Calculated properties

r2SCAN+rVV10 gives a polar o-phase (Pca21) Hf₀.₅Zr₀.₅O₂ (111) layer between two grounded Ir (111) contacts (6 cation planes thick, ordered alloy, fcc Ir strained to fit the film, abrupt single-domain model, polarization counted from cubic fluorite, with 1/2 O added for each outermost cation at its top interface, polarized away from the top interface, planes counted from the interface that the polarization points away from) (remark: not checked against measurements) an out-of-plane polar off-centering of cations relative to anions in cation plane 1 of 0.12 Å, an out-of-plane polar off-centering of cations relative to anions in cation plane 2 of 0.14 Å, an out-of-plane polar off-centering of cations relative to anions in cation plane 3 of 0.14 Å, an out-of-plane polar off-centering of cations relative to anions in cation plane 4 of 0.14 Å, an out-of-plane polar off-centering of cations relative to anions in cation plane 5 of 0.14 Å and an out-of-plane polar off-centering of cations relative to anions in cation plane 6 of 0.20 Å.
r²SCAN gives O on As's site in zinc-blende GaAs (F-43m) (net spin 0 μB at charge +1 and 1 μB at charge 0) (remark: one charge is never the lowest (negative U); such barriers missed their lab check, and real ones can be far lower) a classical electron capture barrier at charge +1 from the configuration coordinate diagram of 0.01 eV, an electron capture barrier from Marcus theory (initial charge state +1) of 0.01 eV and a Marcus barrier for valence-band hole capture by the 0 charge state of 0.14 eV.
DD-RSH-CAM gives the Ni interstitial in cubic Sc₂O₃ (remark: a lower state may be missing; a further charge may be stable; a charge may not be stable; the carriers may be the host's own; this method missed its lab check) an upper limit of the stable charge-state range of 4 e.
PBE0-D3(BJ)/SMD//B3LYP-D4 with no outer waters and a literature proton hydration energy gives the aqueous equilibrium [Sb(OH)3] + Br⁻ + H⁺ ⇌ [SbBr(OH)2(H2O)] (remark: not checked against measurements, and ωB97M-V/SMD's mean absolute error on binding constants is 9.3 log units) a base-10 logarithm of the equilibrium constant at 25 °C of 6.4.
RPBE predicts that a Si dangling bond (backed by two Si and one Ge, a centre of the Pb family) near the interface of SiO₂/Si₀.₅Ge₀.₅(001) interface with the Si₀.₅Ge₀.₅ strained to Si (0.9 Å into the Si0.5Ge0.5 from interface 1, total charge 0, reaction: Si-F + H2O → Si-OH + HF) (remark: one path at one site in one model; not checked against measurements) has a backward barrier of 0.83 eV.
r²SCAN predicts that AuSn (P6₃/mmc) (NiAs-type, (101̄0)[1̄21̄0] shear, other stress components relaxed) has a volume strain εV under 1.4% applied shear strain of 0.0 %, a volume strain εV under 3.5% applied shear strain of 0.0 %, a volume strain εV under 7% applied shear strain of -0.1 %, a volume strain εV under 10.5% applied shear strain of -0.2 %, a volume strain εV under 14% applied shear strain of -0.3 % and a volume strain εV under 17.5% applied shear strain of -0.3 %.
rev-vdW-DF2 gives SiH3 adsorbed on Si-terminated PtSi(011) (axes b < a < c) precovered with 3.8 CH2CHCH2 per nm² (A = 1.58 nm²) a shortest adsorbate-surface Si-Si bond length of 2.36 Å and a d_Si–H of the adsorbed species of 1.50 Å.
LAK ΔSCF on r2SCAN geometries predicts that a Zn atom (with a share of the trapped electrons; neighbours O at 1.92, 2.02 and 2.26 Å; nearest metal Ga at 2.38 Å; 4.93 Å from the defect) at an O vacancy holding one H (charge -1; as H on metal; the missing O was bonded to 1 Ga and 2 Zn; nearest metals Zn at 1.3 Å, Zn at 2.0 Å, Ga at 2.7 Å, Ga at 3.2 Å and Ga at 3.4 Å) in amorphous gallium zinc oxide with an atomic Ga:Zn ratio of 1:2 (remark: not checked against measurements; a learned potential made the glass; metals trap two of the electrons, and in HSE06 such forms are almost never as stable as charge +1; without the cell's charged background, about 0.2 eV higher per unit of positive charge) has a Zn 2p core-level binding energy shift relative to the Zn average in the defect-free film of -0.26 eV.
rev-vdW-DF2 predicts that the reaction Ir(cod)* + O* → Ir(cyclo[CH2CH2CHCHCH2CHCHCH])* + OH* on Ir(100) (cod: 1,5-cyclooctadiene) (remark: this method puts whole depositions too far uphill) has a ΔEr (each adsorbed species calculated separately) of -0.10 eV.
DD-PBE0 on r2SCAN geometries gives an extra Ni atom in amorphous HfSiO4 (charge +1, mean over cells) (remark: not checked against measurements; a learned potential made the glass) a barrier for 10 Å migration out of its deepest site of 0.92 eV.
r²SCAN gives the Mg-S pair (Mg_Al–S_N) in 2H-AlN (charge 0, atom: Mg with 4 N at 1.99 to 2.54 Å and 1 S at 2.34 Å, part of the defect) a Mg Bader charge q (ground state) of 1.60 e.
r²SCAN gives AlGaSSe₂ monolayer (α-In₂Se₃ type, Se-Al-S-Ga-Se bottom to top) (relaxation started from the polar configuration with the tetrahedral metal site below the octahedral one) (remark: not checked against measurements; the polar form is unstable; another form is lower than the polar one) an a-axis lattice constant of 3.743 Å, a vertical distance between the topmost and bottommost atoms of 6.05 Å, a central-anion displacement above the metal mid-height of 0.316 Å, a vertical 2D polarization (up is positive) of -12.53 pC/m and a V(top vacuum) − V(bottom vacuum) of -1.415 V.